Calculated properties

ClK₂ORb (P4/mbm)
functional: DFT (LDA)
calculated Eg: 0.98 eV